Calculated properties

TASK predicts that Al on Zr's site near the interface of amorphous ZrO2 on amorphous Al2O3 (1.3 Å into the amorphous ZrO2 from interface 1, at a site bonded to 7 O) (remark: one site in one model; a metastable level in HSE06; the glass itself may hold the carrier; not converged with the cell's size; the same calculation in HSE06 missed its lab check) has a (0/-1) charge transition level above the a-ZrO2 VBM of 0.06 eV.